Formula	Symmetry	System	Method	Remark	Energy of substitution [eV]
cubic BaFeO3	Pm-3m	gallium dopant on an iron site, 1/7 substitution	r²SCAN	doubtful: the cells may differ in a second way, such as a distortion that only some of them made, so their differences needn't come from the stated change	-0.5
Hg5SeTe4	I-4	gold dopant on a mercury site (next to 4 Te), 1/15 substitution	PET-OMat-S (machine-learned potential)	-	0.4
ScIn3Al4N8	P3m1	lead dopant on an indium site (site 3 of 3), 1/9 substitution	r²SCAN	-	2.5
ZnCr2SnO6	R3	nitrogen dopant on an oxygen site (site 2 of 2), 1/24 substitution	N12	doubtful: it includes the strain energy of another functional's geometry	3.8
YB	R-3m	Ga substituting for B, 1 in 14	SCAN+rVV10	doubtful: it includes the strain energy of another functional's geometry	0.6
M'-type GdTaO4	-	niobium dopant on a tantalum site, 1/4 substitution	SOGGA	doubtful: it includes the strain energy of another functional's geometry	0.4
In3Ga3PSb5	Cm	cadmium dopant on an indium site (next to 1 P and 3 Sb), 1/9 substitution	PET-OMat-S (machine-learned potential)	-	0.3
In4Se3S	R3m	Pb substituting for In (site 1 of 4), 1 in 16	LDA	doubtful: it includes the strain energy of another functional's geometry	1.3
In5Al2P7	P1	germanium dopant on an indium site (site 2 of 5), 1/10 substitution	GGA-PBEsol	-	1.1
Ga7P3Sb4	Cm	Cd substituting for Ga (site 1 of 7), 1 in 21	r²SCAN	-	0.9
AuCu	P-3m1	cobalt dopant on a copper site, 1/18 substitution	SevenNet-l3i5 (machine-learned potential)	-	0.7
Pt4Pd3Al	C2/m	indium dopant on an aluminum site, 1/4 substitution	PET-OMat-S (machine-learned potential)	-	1.4
CoCuAl2	Fm-3m	lithium dopant on a copper site, 1/8 substitution	r²SCAN	-	0.1
SiBi4Te7	P-3m1	tin dopant on a bismuth site (site 1 of 2), 1/16 substitution	HSE	doubtful: it includes the strain energy of another functional's geometry	0.3
FeAl6	Cmcm	Ga substituting for Al (site 2 of 3), 1 in 24	HSE	-	0.2
Hf3Zr2C3N2	Cm	phosphorus dopant on a carbon site (site 3 of 3), 1/9 substitution	PET-MAD-S 1.6 (machine-learned potential)	-	0.7